{"compound": "melt-quenched amorphous InGaZnO4 (quench rate 270 K/ps)", "system": "O atom (bonded to 1 In, 1 Ga and 1 Zn; 3.84 Å from the defect) at interstitial H (charge -1; as H on metal; nearest metals Zn at 1.7 Å, In at 2.0 Å, Zn at 2.1 Å, Ga at 2.7 Å and Ga at 3.4 Å)", "method": "r2SCAN", "remark": "not checked against measurements; a learned potential made the glass; usually not the lowest form at this charge; without the cell's charged background, about 0.2 eV higher per unit of positive charge; with the core hole its sign may differ", "initial-state ΔBE(O 1s) vs. the O mean in the defect-free film [eV]": -0.10, "O 1s binding energy shift without final-state effects, relative to the same atom in the absence of the defect [eV]": 0.06}